First-principles data

r2SCAN+rVV10 predicts that wurtzite Al0.75Sc0.25N with Mg on 6.25% of the cation sites and compensating vacancies on 2.08% of the N sites (stress-free, one quasi-random Al33Sc12Mg3N47 cell) has an effective coordination number of nitrogen of 3.8 and a mean bond length around N of 1.934 Å. transition-state theory on ωB97M(2)//PBE0-D3(BJ) with Lindemann falloff gives the gas-phase reaction Al(CH3CH(CH2)CH3)2(CH3) → Al(CH3CH(CH2)CH3)(CH3)2 + CH3CHCH2 (remark: the same calculation in ωB97M-V missed its lab check on main-group rates) a log₁₀ of the unimolecular rate constant k_uni (s⁻¹) at 300 °C in 100 Pa of N2 of -1.6. TASK predicts that tetragonal Hf2Pd2In in P4/mbm (remark: not checked against measurements; the lattice has imaginary phonons at 295 K in one or more functionals) has a ρ₀λ product along a (constant mean free path approximation) of 34.1 ×10⁻¹⁶ Ω m², a product of bulk resistivity and electron mean free path for current along c, with constant mean free path of 8.18 ×10⁻¹⁶ Ω m² and a direction-averaged ρ₀λ product (constant mean free path approximation) of 16.6 ×10⁻¹⁶ Ω m². rev-vdW-DF2//r2SCAN+rVV10 gives adsorbed CHF3 on a fluorinated α-Al2O3 (0001) surface carrying 15.3 bridging F atoms per nm² (undissociated, 0.73 molecules/nm²) (remark: not checked against measurements) a binding energy to the surface (negative if bound) of -0.16 eV. PBEsol on rescaled r2SCAN geometries gives a free-standing 0.79 nm diameter [100] nanowire of Nb in Im-3m (9 atoms per repeat, 300 K, current along the wire) (remark: not checked against measurements; functionals differ widely on its moments; the k-mesh may miscount a channel) a ballistic conductance Gb with EF shifted by -0.2 eV of 13.0 G₀, a ballistic conductance Gb with EF shifted by -0.1 eV of 14.0 G₀, a ballistic conductance Gb with EF shifted by +0.1 eV of 11.7 G₀ and a ballistic conductance Gb with EF shifted by +0.2 eV of 7.83 G₀. ωB97M-V/SMD//B3LYP-D4 gives the aqueous oxidation of the Si-C bond of Si(OSiH3)3-CH3 (a cluster model of a low-k organosilicate) by peracetic acid (stepwise oxidative pathway, 1 M etchant, 3 added explicit waters) (remark: this method missed its lab check; in ωB97M-V/SMD it lies below a neighboring minimum, so is no barrier from that side) a Gibbs energy change at 25 °C on going from the separated reactants to transition state 1 (Si-O formation accompanied by 3 H transfers) of 93.2 kJ mol⁻¹. LC-ωPBE-D3(BJ)/SMD//B3LYP-D4 predicts that the aqueous cleavage of the Si-Si bond of SiH2(OH)-Si(SiH3)2GeH3 (a cluster model of SiGe) by HF2⁻ (3 further explicit waters, etchant at 1 mol/L, associative path) (remark: this method missed its lab check) has a relative Gibbs energy of the pre-reactive complex (25 °C, separated reactants as zero) of 24.1 kJ mol⁻¹, a Gibbs energy change from the separated reactants to the first intermediate (adduct) at 25 °C of 59.7 kJ mol⁻¹, a Gibbs energy of the second transition state relative to the separated reactants (Si-F forms, Si-O breaks and H transfer, 25 °C) of 76.0 kJ/mol, a second-intermediate free energy referenced to the free reactants (adduct, 25 °C) of 22.7 kJ mol⁻¹, a Gibbs energy of the third transition state relative to the separated reactants (Si-Si breaks and H transfer, 25 °C) of 77.4 kJ/mol and a free energy of the third intermediate, with the bond cleaved and a new group attached to the centre, with respect to the isolated reactants at 25 °C of 45.7 kJ mol⁻¹. hybrid DFT (HSE06) gives F on O's site in amorphous In-Ga-Zn oxide (In:Ga:Zn = 3:2:1) (at an O site originally bonded to Ga at 2.00 Å, In at 2.15 Å, In at 2.17 Å, In at 2.23 Å) (remark: a learned potential made the glass; not checked against measurements; one site in one model) an energy change on filling the oxygen vacancy from ½F2 (charge 0 before and +1 after, Fermi level at the conduction band edge, negative if favourable) of -4.80 eV and an energy change on filling the oxygen vacancy from ½F2 (charge +2 before and +1 after, Fermi level at the conduction band edge, negative if favourable) of -4.14 eV. HSE06 on r2SCAN+rVV10 geometries gives the α-PbO2 phase of TiO2 with 4 silicon in place of titanium per 8 formula units (SG P1, 1 SQS cell, unstressed) (remark: not checked against measurements; the α-PbO2-type cell's phonons weren't tested) a theoretical energy band gap of 3.98 eV. rev-vdW-DF2 gives H2 adsorbed on CO-precovered Ru(0001) with 9.8 CO per nm² (slab area 1.02 × 10⁻¹⁴ cm² per cell) a net Bader charge of the adsorbate of 0.04 e, a change in surface work function after adsorption of -0.07 eV and a highest harmonic vibrational frequency of the adsorbate of 3208 1/cm. DFT (r2SCAN) gives Li-Hf co-doped wurtzite GaN with 2.08% Li and 4.17% Hf on the cation sites (zero stress, one Ga45Hf2LiN48 special quasirandom structure (SQS)) (remark: not checked against measurements) a longitudinal bulk acoustic wave velocity along the c axis, open circuit of 7.67 km/s. PBE0-D3(BJ) on r2SCAN+rVV10 geometries gives one NO molecule in amorphous Si4O5N2 (at one cell's lowest site, centred 2.6 Å from the nearest atom of the undisturbed glass, closest contact N to O 2.75 Å) (remark: not checked against measurements; a learned potential made the glass; the search can miss sites where the gas takes an electron or reacts) an E(host + dissolved gas) − E(host) − E(free gas) of -0.21 eV.